Computed values

Q: What does r2SCAN+rVV10 give for Zn2BaK2S4 (#12)?
A: The energy separation ΔE to the next valence band is 0.12 eV.

Q: What does r2SCAN meta-GGA give for AlPd4Ca2Si3 (#115)?
A: The Ca 3d contribution to N(EF) in states per eV per Ca atom is 0.45, the Pd 4d contribution to N(EF) in states per eV per Pd atom is 0.27, the Al 3p contribution to N(EF) in states per eV per Al atom is 0.51 and the Si 3p contribution to N(EF) in states per eV per Si atom is 0.57.

Task: estimate the r2SCAN meta-GGA result for Mg2TiRh2 (Cmmm).
Answer: unscreened Drude plasma energy 3.63 eV, lowest of the three principal unscreened plasma energies 2.64 eV, lowest plasmon frequency 9.91 eV, quasi-static Q_LSPR (−ε1/ε2) at 633 nm 0.05, solar absorptance of an opaque sample 41 % and visible transmittance T_vis at a film thickness of 10 nm 25 %

Task: estimate the r2SCAN meta-GGA result for Ca2Ge3 (#63).
Answer: plasma frequency 3.48 eV, rms Fermi velocity ⟨v_F²⟩^(1/2) 5.74 ×10⁵ m/s, resistivity–mean free path product (ρλ) 25.4 ×10⁻¹⁶ Ω m², minimum plasma frequency 2.55 eV, largest intraband plasma frequency 4.14 eV and product of bulk resistivity and mean free path (ρ0λ) along the optimal axis 18.8 ×10⁻¹⁶ Ω m²

Task: estimate the r2SCAN+rVV10 result for Tl5Te3 (#140).
Answer: Re εr at 633 nm wavelength 21 and imaginary permittivity ε″ at 633 nm 15

Task: estimate the r2SCAN meta-GGA result for Al3Co2Fe3 (#160).
Answer: Fe–Co nearest-neighbor distance 2.43 Å, Co–Al nearest-neighbor distance 2.44 Å, Fe–Al nearest-neighbor distance 2.44 Å and nearest-neighbour Fe–Fe distance 2.44 Å

Q: What does HSE06 hybrid DFT give for Ru7TiO16 (#71)?
A: The smallest principal electron effective mass is 0.38 m0, the largest principal electron effective mass is 15 m0, the density-of-states mass of conduction electrons is 1.3 m0, the effective density of states in the conduction band at 300 K is 3.9e+19 cm^-3, the hole effective mass mp* is 1.4 m0 and the smallest principal hole effective mass is 0.96 m0.

Task: estimate the r2SCAN meta-GGA result for Mg3AsN (#127).
Answer: average net Bader charge per Mg atom 1.67 e, average net Bader charge per As atom -2.46 e and average net Bader charge per N atom -2.54 e

Q: What does r2SCAN meta-GGA give for Cu4SrP3 (#123)?
A: The Sr 4d contribution to N(EF) in states per eV per Sr atom is 0.13, the Cu 3d contribution to N(EF) in states per eV per Cu atom is 0.16 and the P 3p contribution to N(EF) in states per eV per P atom is 0.40.

Task: estimate the r2SCAN meta-GGA result for Hg3Pd2Mg3 (#189).
Answer: Re εr at 633 nm wavelength -22 and imaginary permittivity ε″ at 633 nm 15

Task: estimate the r2SCAN+U+rVV10 result for NiCu2Tl3Br9 (#164).
Answer: number of electrons in occupied 6s states per Tl atom 2.0, centre of gravity of the occupied Tl 6s states with respect to the Fermi energy -3.37 eV, number of electrons in occupied 6p states per Tl atom 0.8, number of electrons in occupied 3d states per Cu atom 9.6, centre of gravity of the occupied Cu 3d states with respect to the Fermi energy -2.93 eV and number of electrons in occupied 3d states per Ni atom 8.4

Task: estimate the r2SCAN+rVV10 result for C2H8NBr (#11).
Answer: average net Bader charge per C atom 0.13 e, average net Bader charge per H atom 0.20 e, average net Bader charge per N atom -1.14 e and average net Bader charge per Br atom -0.74 e

Q: What does r2SCAN+rVV10 give for Zn3La4Sb8 (#121)?
A: The imaginary dielectric function ε2 (interband only) at 3 eV is 18 and the imaginary dielectric function ε2 (interband only) at 5 eV is 8.9.

Task: estimate the r2SCAN meta-GGA result for Au2AgCa2 (#127).
Answer: V/N 23.6 A^3/atom

Q: What does r2SCAN meta-GGA give for Ni4TiP2 (#136)?
A: The unscreened Drude plasma energy is 3.08 eV, the lowest of the three principal unscreened plasma energies is 2.87 eV, the lowest plasmon frequency is 20.06 eV, the quasi-static Q_LSPR (−ε1/ε2) at 633 nm is 0.01, the solar absorptance of an opaque sample is 43 % and the visible transmittance T_vis at a film thickness of 10 nm is 28 %.

Q: What does r2SCAN meta-GGA give for Pd5GeSi (P4/mmm)?
A: The V/N is 14.9 A^3/atom.